crystal & space group & case & functional & remark & result \\
\hline
IrRhNiAl$_3$ & P3m1 & neutral vacant Rh site, 36 atoms per supercell & SOGGA & - & electronic DOS in a window of about ±0.4 eV centered on the Fermi energy 0.436 states/eV per atom \\
Te$_4$AsP$_3$S$_2$ & Cm & - & rVV10 & - & density 4.565 g cm⁻³; mean nearest-neighbour distance 2.442 Å; cell parameter a 20.39 Å; lattice constant b 3.925 Å; c lattice constant 6.859 Å; β (conventional cell) 100.3 ° \\
MnFeCoNi & P3m1 & (11-20) surface, 3.7 Å film & DFT (PBEsol) & doubtful: the cells may differ in a second way, such as a distortion that only some of them made, so their differences needn't come from the stated change & electronic DOS in a window of about ±0.2 eV centered on the Fermi energy 1.067 states/eV per atom; spin polarization near E$_F$ -59.06 %; largest single-site spin moment (m$_{max}$) 3.821 μB \\
Al$_6$As$_5$Sb & R3 & neutral Sb self-interstitial, pure-element reservoirs, 48-atom supercell & r2SCAN+D3(BJ) & doubtful: it includes the strain energy of another functional's geometry & E$_f$ 3.72 eV \\